DFT results

Compound & Symmetry & Case & Functional & Remark & Result \\
\hline
Zr$_{2}$Ru$_{3}$PdSi$_{3}$ & Amm2 & - & DFT-LDA & - & density of states within about 0.4 eV of the Fermi level 0.598 states/eV per atom \\
LaYPd5Ga2 & P4/mmm & - & DFT (PBEsol) & - & density of states within about 0.4 eV of the Fermi level 0.508 states/eV per atom \\
Au5Ag & Amm2 & neutral Au vacancy (site 2 of 5), 36-atom cell & DFT (PBEsol) & - & density of states within about 0.4 eV of the Fermi level 0.311 states/eV per atom \\
Ta$_{2}$MoCo$_{8}$Ni & P3m1 & neutral nickel antisite on the cobalt site (Ni$_{Co}$) (next to 7 Co, 1 Mo, 1 Ni and 3 Ta), cell size N$_{atoms}$ = 36 & r2SCAN meta-GGA & - & density of states within about 0.4 eV of the Fermi level 1.123 states/eV per atom; spin polarisation near the Fermi level -22.59 %; net spin moment of the cell 29.39 μB; largest spin moment on one atom 1.585 μB \\
Sr$_{2}$LaRh$_{4}$Sb$_{3}$ & C222 & cobalt atom occupying a rhodium lattice site (Co$_{Rh}$) (site 1 of 3), 1 of 12 replaced & HISS & - & density of states within about 0.4 eV of the Fermi level 0.378 states/eV per atom; spin polarisation near the Fermi level 4.89 %; net spin moment of the cell 2.226 μB; largest spin moment on one atom 1.933 μB \\
ErRuAuSn & I-4m2 & - & r2SCAN meta-GGA & - & density of states within about 0.4 eV of the Fermi level 1.047 states/eV per atom; spin polarisation near the Fermi level -42.40 %; largest spin moment on one atom 2.934 μB \\
CoAl$_{3}$ & P6$_{3}$/mmc & neutral aluminum antisite on the cobalt site (Al$_{Co}$), cell size N$_{atoms}$ = 32 & r2SCAN meta-GGA & - & density of states within about 0.4 eV of the Fermi level 0.300 states/eV per atom \\
Pt$_{2}$Se$_{3}$ & C2/m & - & DFT-LDA & - & density of states within about 0.4 eV of the Fermi level 0.298 states/eV per atom \\
V$_{2}$WMoSi$_{8}$ & P2/m & tin atom occupying a silicon lattice site (Sn$_{Si}$) (next to 1 Mo, 5 Si, 2 V and 2 W), 1 of 16 replaced & r2SCAN meta-GGA & - & density of states within about 0.4 eV of the Fermi level 0.322 states/eV per atom \\
Ti$_{3}$TaAl$_{2}$C$_{2}$ & P3m1 & niobium atom occupying a titanium lattice site (Nb$_{Ti}$) (site 2 of 3), 1 of 12 replaced & r2SCAN meta-GGA & - & density of states within about 0.4 eV of the Fermi level 0.339 states/eV per atom \\
Ti$_{6}$SnPb & Amm2 & - & DFT (PBEsol) & - & density of states within about 0.4 eV of the Fermi level 1.183 states/eV per atom; energy of mixing from Ti3Sn and Ti3Pb in the Cmcm structure 1.718 meV/atom \\
LaPd & Pnma & gold atom occupying a palladium lattice site (Au$_{Pd}$), 1 of 16 replaced & r2SCAN meta-GGA & - & density of states within about 0.4 eV of the Fermi level 0.724 states/eV per atom \\
Nb$_{14}$FePt & P4/mmm & neutral niobium-site vacancy (V$_{Nb}$) (site 3 of 5), cell size N$_{atoms}$ = 32 & r2SCAN meta-GGA & - & density of states within about 0.4 eV of the Fermi level 0.800 states/eV per atom \\
InSn$_{2}$Sb$_{3}$ & I4/mmm & selenium atom occupying an antimony lattice site (Se$_{Sb}$) (next to 1 In and 5 Sn), 1 of 15 replaced & DFT (PBEsol) & doubtful & density of states within about 0.4 eV of the Fermi level 0.464 states/eV per atom \\
Ba$_{2}$Pd$_{6}$BAs & R-3m & carbon atom occupying a boron lattice site (C$_{B}$), 1 of 4 replaced & r2SCAN meta-GGA & - & density of states within about 0.4 eV of the Fermi level 0.477 states/eV per atom \\
WMo$_{4}$N$_{5}$ & P-6m2 & - & HSE06 hybrid DFT & - & density of states within about 0.4 eV of the Fermi level 0.455 states/eV per atom \\
TiTa$_{2}$VC$_{3}$ & R3m & - & HISS & - & density of states within about 0.4 eV of the Fermi level 0.400 states/eV per atom \\
Co$_{2}$CuAl$_{2}$ & I4/mmm & neutral copper-site vacancy (V$_{Cu}$), cell size N$_{atoms}$ = 25 & DFT (PBEsol) & - & density of states within about 0.4 eV of the Fermi level 0.749 states/eV per atom; spin polarisation near the Fermi level -50.67 %; net spin moment of the cell 11.99 μB; largest spin moment on one atom 1.261 μB \\
hexagonal Sb$_{2}$Te & P-3m1 & silver atom occupying an antimony lattice site (Ag$_{Sb}$) (site 3 of 3), 16.7% Ag doping & rev-vdW-DF2 & - & density of states within about 0.4 eV of the Fermi level 0.536 states/eV per atom \\
Ti$_{3}$IrCo$_{2}$ & P-3m1 & - & BEEF-vdW & - & density of states within about 0.4 eV of the Fermi level 0.907 states/eV per atom; spin polarisation near the Fermi level 22.20 %; largest spin moment on one atom 1.237 μB \\
Sn$_{2}$Si$_{3}$ & Cm & neutral silicon-site vacancy (V$_{Si}$) (site 2 of 6), cell size N$_{atoms}$ = 30 & DFT (PBEsol) & doubtful: a label or description may not fit the structure that was computed & density of states within about 0.4 eV of the Fermi level 0.190 states/eV per atom \\
NbW$_{2}$Mo & Immm & - & r2SCAN meta-GGA & - & density of states within about 0.4 eV of the Fermi level 0.433 states/eV per atom; shear modulus (Hill average) 121.6 GPa; Young's modulus (Hill average) 317.3 GPa; Poisson's ratio (Hill average) 0.305; longitudinal speed of sound in a polycrystal 5.522 km/s; transverse speed of sound in a polycrystal 2.926 km/s \\
MgZrSb2 & P-3m1 & Cu substituting for Mg, 1 in 9 & HSE06 hybrid DFT & - & density of states within about 0.4 eV of the Fermi level 0.246 states/eV per atom \\
Ti4Ni4Ge3Si & Pm & Fe substituting for Ni (site 1 of 4), 1 in 8 & r2SCAN meta-GGA & - & density of states within about 0.4 eV of the Fermi level 0.540 states/eV per atom; spin polarisation near the Fermi level -12.18 %; net spin moment of the cell 1.796 μB; largest spin moment on one atom 2.249 μB \\
Zr4IrGa & P4/mcc & - & r²SCAN+SOC & - & density of states within about 0.4 eV of the Fermi level 1.103 states/eV per atom \\
HfTa$_{4}$C$_{5}$ & I4/m & fluorine atom occupying a carbon lattice site (F$_{C}$) (next to 2 Hf and 4 Ta), 1 of 15 replaced & r2SCAN meta-GGA & - & density of states within about 0.4 eV of the Fermi level 0.317 states/eV per atom \\
TiRh$_{2}$Sn & I4/mmm & manganese atom occupying a titanium lattice site (Mn$_{Ti}$), 1 of 8 replaced & r2SCAN meta-GGA & - & density of states within about 0.4 eV of the Fermi level 0.455 states/eV per atom; spin polarisation near the Fermi level 7.20 %; net spin moment of the cell 4.558 μB; largest spin moment on one atom 4.167 μB \\
La$_{2}$PtCu$_{3}$ & Fmmm & silver atom occupying a platinum lattice site (Ag$_{Pt}$), 1 of 6 replaced & SG4 & - & density of states within about 0.4 eV of the Fermi level 0.638 states/eV per atom \\
Fe$_{2}$AlGe & P4/mmm & neutral iron antisite on the aluminum site (Fe$_{Al}$), cell size N$_{atoms}$ = 32 & DFT (PBEsol) & - & density of states within about 0.4 eV of the Fermi level 0.856 states/eV per atom; spin polarisation near the Fermi level -0.37 %; largest spin moment on one atom 2.293 μB \\
GaAlNAs & P222$_{1}$ & neutral aluminum-site vacancy (V$_{Al}$), cell size N$_{atoms}$ = 32 & DFT-LDA & - & density of states within about 0.4 eV of the Fermi level 0.213 states/eV per atom \\
Cu3Au-type TiPt$_{3}$ & - & zirconium atom occupying a platinum lattice site (Zr$_{Pt}$), 3.7% Zr doping & HSE06 hybrid DFT & - & density of states within about 0.4 eV of the Fermi level 0.357 states/eV per atom \\
AgAl7 & Fm-3m & Zn substituting for Al (next to 2 Ag and 10 Al), 1 in 28 & DFT (PBEsol) & - & density of states within about 0.4 eV of the Fermi level 0.381 states/eV per atom \\